Simulation summary

Y3GeC (Pm-3m); r2SCAN; average volume per atom: 22.2 Å³/atom
K<sub>2</sub>Ba<sub>2</sub>Hg<sub>2</sub>BiSb (#115); PBEsol; average volume per atom: 34.7 Å³/atom